DFT results

Crystal  Symmetry  System  Functional  Result
beta-silicon nitride  -  (C_N + V_N) complex  HSE06  charge-state transition level (−2/−3) referenced to the VBM 5.62 eV; charge-state transition level (−2/−3) under the CBM 0.16 eV
TlOsOBr4  C2/m  -  r2SCAN+rVV10  D(E_F) with spin-orbit interaction 0.29 per eV per atom